According to PBEsol, CdHgZn2Sn4Sb8 (C2) has a density of states within about 0.4 eV of the Fermi level of 0.190 states/eV per atom and an energy of mixing from HgZnSn2Sb4 and CdZnSn2Sb4 in the Ama2 structure of 0.256 meV/atom.

At the PBEsol level, Li2Ga2SeS3 (C2) shows a volume of 20.8 Å³/atom.

At the RS-DDH level, neutral V_{B} in MgB2F8 (C2/m) (33 atoms/cell) shows a theoretical gap between filled and empty levels of 7.568 eV, a net spin moment of the cell of 1 μB and a largest spin moment on one atom of 0.522 μB.

At the rev-vdW-DF2 level, Nb_{W} in D019 WIr3 (substituted fraction x = 1/6) shows a density of states within about 0.4 eV of the Fermi level of 0.529 states/eV per atom.

At the Hartree-Fock level, NiCr2TiO6 (R3) shows a largest spin moment on one atom of 2.754 μB.

According to PBEsol, a Fe5Co6Si(001) slab (Immm) (film thickness 11.8 Å) has a work function of 5.06 eV.

According to N12, a two-dimensional (2D) nanosheet of PbCdBr2I2 (C2/m) (4L) has an electron affinity of 3.71 eV.

According to r²SCAN, neutral V_{Cu} (site 3 of 5) in SrMgCu10 (Pmmm) (24 atoms/cell) has a mean outward shift of the defect site's first shell of neighbours of -0.023 Å and a largest shift of a host atom of 0.134 Å.